Calculated properties

formula & system & functional & remark & segregation energy relative to the slab center (negative = favorable) [eV per Ti] \\
\hline
free-standing (111) slab of polar orthorhombic (Pca21) Hf0.5Zr0.5O2 with 6 cation layers & polar axis c, Hf and Zr in alternate planes, with 1 × (OH⁻ added on the positive face and H⁺ added on the negative face), doped with 1 Ti for Hf per 45 Å² cell, dopants in the outermost cation layer at the polarization's positive face & one-shot HSE06 on r2SCAN+rVV10 orbitals and geometries & the same calculation in r2SCAN+rVV10 missed its lab check & -0.416 \\
unsupported (001) nanosheet comprising 6 cationic layers of antipolar Pbca-ZrO2 & indexed on a 10.1 × 5.3 × 5.1 Å cell, bare, doped with 1 Ti for Zr per 53 Å² cell, dopants in the second cation layer & one-shot HSE06 on r2SCAN+rVV10 orbitals and geometries & the same calculation in r2SCAN+rVV10 missed its lab check; includes a lasting rearrangement of the host & -0.292 \\